Computed values

## cubic Laves phase Cr$_{2}$Ti, Co at the Cr position, with 25% cobalt
HSE06 results
density of states within about 0.4 eV of the Fermi energy: 0.696 states/eV per atom

## SnIrBaGe [P4/nmm, No. 129], Pd at the Ir position, sublattice concentration 1/8
PBEsol results
density of states within about 0.4 eV of the Fermi energy: 0.513 states/eV per atom

## NiPdCo$_{2}$ [I-4m2, No. 119], neutral Pd monovacancy, simulation box of 32 atoms
r²SCAN+rVV10 results
density of states within about 0.4 eV of the Fermi energy: 0.851 states/eV per atom
spin polarisation of the electronic states near the Fermi level: -69.38 %
total spin moment m$_{s}$ of the cell: 39.43 μB
maximum atom-resolved spin moment: 2.115 μB

## Pt$_{3}$O$_{4}$ [Pm-3n, No. 223]
SOGGA results
density of states within about 0.4 eV of the Fermi energy: 0.697 states/eV per atom

## Al$_{6}$Ag [R-3m, No. 166]
HSE06 results
density of states within about 0.4 eV of the Fermi energy: 0.290 states/eV per atom

## WAl4 [Cm], Zn substituting for Al (site 4 of 7), 1 in 24
SCAN results
density of states within about 0.4 eV of the Fermi energy: 0.345 states/eV per atom

## In$_{2}$CuAu$_{6}$ [P4$_{2}$/mnm, No. 136]
HISS results
density of states within about 0.4 eV of the Fermi energy: 0.197 states/eV per atom

## γ-Ni, substitutional W, sublattice concentration 1/27
HISS results
remark: doubtful: the cell isn't fully relaxed
density of states within about 0.4 eV of the Fermi energy: 0.242 states/eV per atom
spin polarisation of the electronic states near the Fermi level: 21.32 %
total spin moment m$_{s}$ of the cell: 23.05 μB
maximum atom-resolved spin moment: 1.121 μB

## CoCdLi$_{2}$N$_{2}$ [Cm, No. 8]
AM05 results
density of states within about 0.4 eV of the Fermi energy: 0.511 states/eV per atom

## Zr2VGe6 [C222]
WC results
density of states within about 0.4 eV of the Fermi energy: 0.432 states/eV per atom

## MgHfBi [I4/mmm], Ti substituting for Hf, 1 in 10
LDA results
density of states within about 0.4 eV of the Fermi energy: 0.472 states/eV per atom

## Ni$_{5}$Pt$_{3}$Ge$_{3}$Si$_{5}$ [Cm, No. 8], Ag at the Ni position (next to 3 Ge, 3 Ni, 1 Pt and 3 Si), sublattice concentration 1/10
r²SCAN+rVV10 results
density of states within about 0.4 eV of the Fermi energy: 0.312 states/eV per atom

## Zn$_{6}$CuMn [P4/mmm, No. 123], neutral Mn-on-Cu antisite, simulation box of 32 atoms
r²SCAN+rVV10 results
density of states within about 0.4 eV of the Fermi energy: 0.319 states/eV per atom
spin polarisation of the electronic states near the Fermi level: -33.39 %
total spin moment m$_{s}$ of the cell: 17.31 μB
maximum atom-resolved spin moment: 3.794 μB

## ordered Na$_{0.625}$Li$_{0.375}$ [Im-3m, No. 229]
SCAN results
density of states within about 0.4 eV of the Fermi energy: 0.474 states/eV per atom

## YAuBi2 [P4/mmm], neutral Au-on-Bi antisite, 32-atom cell
HSE06 results
density of states within about 0.4 eV of the Fermi energy: 0.376 states/eV per atom

## CuPd [R-3m, No. 166]
r²SCAN results
density of states within about 0.4 eV of the Fermi energy: 0.509 states/eV per atom

## RhIrMg$_{4}$Ge$_{2}$ [P-6m2, No. 187], Al at the Ge position (next to 3 Ir), sublattice concentration 1/8
r²SCAN+SOC results
density of states within about 0.4 eV of the Fermi energy: 0.323 states/eV per atom

## IrAg$_{2}$F$_{6}$ [P-31m, No. 162]
r²SCAN results
density of states within about 0.4 eV of the Fermi energy: 0.486 states/eV per atom
spin polarisation of the electronic states near the Fermi level: -73.09 %
maximum atom-resolved spin moment: 0.531 μB

## Y2Ni8SiGe [Immm]
PBEsol results
density of states within about 0.4 eV of the Fermi energy: 0.647 states/eV per atom
mixing enthalpy with respect to Cmmm YNi$_{4}$Si and Cmmm YNi$_{4}$Ge: -0.068 meV atom⁻¹

## PtPdNi2Si2 [P4mm], neutral Si-on-Pt antisite, 24-atom cell
PBEsol results
density of states within about 0.4 eV of the Fermi energy: 0.322 states/eV per atom

## CuY$_{2}$Mg$_{3}$ [P6$_{3}$/mmc, No. 194], Mn at the Mg position, with 16.7% manganese
AM05 results
density of states within about 0.4 eV of the Fermi energy: 1.041 states/eV per atom
spin polarisation of the electronic states near the Fermi level: -17.57 %
total spin moment m$_{s}$ of the cell: 2.731 μB
maximum atom-resolved spin moment: 3.368 μB

## Rh3Ga4 [R-3m]
WC results
density of states within about 0.4 eV of the Fermi energy: 0.442 states/eV per atom

## WCr4Al [F-43m], Sb substituting for Cr, 1 in 16
SCAN results
density of states within about 0.4 eV of the Fermi energy: 0.592 states/eV per atom

## V$_{2}$Nb$_{2}$C$_{3}$ [R3m, No. 160], Mn at the Nb position (6-fold site), sublattice concentration 1/8
r²SCAN results
density of states within about 0.4 eV of the Fermi energy: 0.525 states/eV per atom

## ordered Ge$_{0.5}$Si$_{2.5}$C [P3m1, No. 156], P at the C position (next to 4 Si), sublattice concentration 1/8
PBEsol results
density of states within about 0.4 eV of the Fermi energy: 0.223 states/eV per atom

## ScY$_{3}$Ca$_{4}$Te$_{8}$ [R-3m, No. 166], neutral Ca-on-Te antisite (next to 3 Ca, 1 Sc and 2 Y), simulation box of 32 atoms
r²SCAN results
density of states within about 0.4 eV of the Fermi energy: 0.492 states/eV per atom

## Al$_{3}$Co$_{2}$Rh [P4/mmm, No. 123], neutral Co-on-Rh antisite, simulation box of 24 atoms
r²SCAN results
remark: doubtful
density of states within about 0.4 eV of the Fermi energy: 0.253 states/eV per atom
spin polarisation of the electronic states near the Fermi level: 6.13 %
total spin moment m$_{s}$ of the cell: 0.247 μB
maximum atom-resolved spin moment: 0.925 μB

## PdRuZr$_{2}$ [P4/mmm, No. 123], Ag at the Ru position, sublattice concentration 1/8
PBEsol results
density of states within about 0.4 eV of the Fermi energy: 0.854 states/eV per atom

## 1T-NbTe$_{2}$ [P-3m1, No. 164], Sn at the Te position, with 12.5% tin
MS2 results
density of states within about 0.4 eV of the Fermi energy: 0.639 states/eV per atom

## NiHg4 [Im-3m]
r²SCAN+SOC results
density of states within about 0.4 eV of the Fermi energy: 0.270 states/eV per atom

## Co$_{8}$NbMg$_{3}$ [P3m1, No. 156], neutral Mg monovacancy (next to 12 Co and 4 Mg), simulation box of 36 atoms
PBEsol results
density of states within about 0.4 eV of the Fermi energy: 1.188 states/eV per atom
spin polarisation of the electronic states near the Fermi level: -40.57 %
maximum atom-resolved spin moment: 1.379 μB

## GaPt$_{6}$Ti [P4/mmm, No. 123], neutral Pt monovacancy (next to 8 Pt and 4 Ti), simulation box of 32 atoms
PBEsol results
density of states within about 0.4 eV of the Fermi energy: 0.476 states/eV per atom